HSE06 run on trigonal Ge2 Si1 Sn1 in P3m1, No. 156 finished: DOS within ~0.4 eV of E_F = 0.142 states/eV per atom
HSE06 run on α-MoB2 in P6/mmm finished: DOS within ~0.4 eV of E_F = 0.410 states/eV per atom
PBEsol run on FeIr3AgRh11 in P4/mmm finished: DOS within ~0.4 eV of E_F = 1.214 states/eV per atom, spin polarization near the Fermi level = -1.70 %, largest local spin magnetic moment μ_spin = 3.082 μ_B
SCAN+rVV10 run on tetragonal Ag1 Ti2 in I4/mmm, No. 139, Ta_Ag defect, site fraction 1/9 finished: DOS within ~0.4 eV of E_F = 0.745 states/eV per atom
r2SCAN run on InGaNAs in P3m1, Cd substituting for In, 1 in 9 finished: DOS within ~0.4 eV of E_F = 0.110 states/eV per atom
PBEsol run on rhombohedral Ba1 Cu1 in R-3m, No. 166, neutral V_Ba defect, 28 atoms/cell (remark: doubtful: the average over energy may be far from the value at the Fermi level itself, and can even change the other way) finished: DOS within ~0.4 eV of E_F = 0.760 states/eV per atom
LDA run on hexagonal Hf4 S1 Se1 in P-6m2, No. 187, Cl_S defect, site fraction 1/4 finished: DOS within ~0.4 eV of E_F = 0.555 states/eV per atom
HSE06 run on tetragonal Rh1 Ta4 V3 in P4/mmm, No. 123, W_Ta defect, site fraction 1/16 finished: DOS within ~0.4 eV of E_F = 0.811 states/eV per atom
r2SCAN run on hexagonal Fe5 Si3 in P6_3/mcm, No. 193, vanadium incorporated on the Fe sublattice (8-fold site), site fraction 1/20 finished: DOS within ~0.4 eV of E_F = 0.686 states/eV per atom, spin polarization near the Fermi level = -56.27 %, net spin magnetic moment per cell = 36.73 μ_B, largest local spin magnetic moment μ_spin = 2.405 μ_B
HSE06 run on orthorhombic Al6 Fe1 in Cmcm, No. 63, Co_Al defect (site 3 of 3), site fraction 1/24 finished: DOS within ~0.4 eV of E_F = 0.239 states/eV per atom
r2SCAN-L run on Fe6Co5Pt in P-3m1 finished: DOS within ~0.4 eV of E_F = 0.793 states/eV per atom, spin polarization near the Fermi level = -67.44 %, largest local spin magnetic moment μ_spin = 2.895 μ_B
PBEsol run on cubic Ir1 V3 in Fm-3m, No. 225 finished: DOS within ~0.4 eV of E_F = 0.817 states/eV per atom
r2SCAN run on gamma-Ti3O5, W_Ti defect (site 1 of 2), doped with 16.7% tungsten (remark: doubtful: a missing or small moment may come from starting with too little spin, or none) finished: DOS within ~0.4 eV of E_F = 0.436 states/eV per atom
PBEsol run on rhombohedral As1 La8 P3 Te4 in R-3m, No. 166, neutral V_La defect (next to 3 P and 3 Te), 32 atoms/cell finished: DOS within ~0.4 eV of E_F = 0.357 states/eV per atom
optPBE-vdW run on Sn5HgSe6 in C2/m finished: DOS within ~0.4 eV of E_F = 0.270 states/eV per atom
r2SCAN run on orthorhombic In1 Ni1 O3 in Pnma, No. 62 finished: DOS within ~0.4 eV of E_F = 0.150 states/eV per atom, spin polarization near the Fermi level = 98.94 %, largest local spin magnetic moment μ_spin = 0.969 μ_B